Computed values

A neutral bismuth vacancy in a sheet of BiSbTe3 (relative to the pure elements, supercell of 20 atoms) was studied in PET-OMat-S (machine-learned potential) (remark: doubtful: the cell, or its vacuum, may be too small for this result), where its formation energy equals 1.69 eV.